Computed values

| Crystal | Space group | Theory | Result |
|---|---|---|---|
| CsCa(CO3)F | P-62m | HSE06 | electronic permittivity 2.43; refractive index 1.56; birefringence 0.098; reflectance below the gap 0.048; electronic polarisability 8.72 Å³ per formula unit |
| YSbSe3 | P21/m | r2SCAN and r2SCAN+rVV10 | static dielectric constant 18.5 |